First-principles data

We ran MACE-MPA-0 (machine-learned potential) on Ni4Mg2C (I41/amd, No. 141) (remark: without LO-TO splitting) and found that its top zone-centre optical mode is 532 cm-1.
When a Si substitutional on S (site 3 of 3) in HfS3 (P21/m, No. 11) (sublattice concentration 1/24) is calculated with GGA-PBEsol, the total magnetization of the cell is 1.978 Bohr magnetons and the highest spin moment of any atom is 0.882 Bohr magnetons.